| crystal | space group | method | remark | result |
|---|---|---|---|---|
| C$_6$H$_6$N$_2$O$_4$S | Cc, #9 | rVV10 | - | formation energy per atom -0.29 eV per atom |
| CS2 | Cmce | r2SCAN meta-GGA | doubtful | orientationally averaged effective hole mass (harmonic average) 1.721 mₑ |
| NbCoNiAl | P4/nmm, #129 | PBEsol+SOC | - | density of states within about 0.4 eV of the Fermi energy 0.728 states/eV per atom; maximum absolute local orbital moment 0.042 Bohr magnetons; energy per atom referenced to the F$\bar{4}$3m atomic arrangement -18.84 meV/atom |
| Ge$_2$SeTe | Pmn2$_1$, #31 | GW (G0W0@PBEsol) | - | calculated E$_{gap}$ 0.66 eV |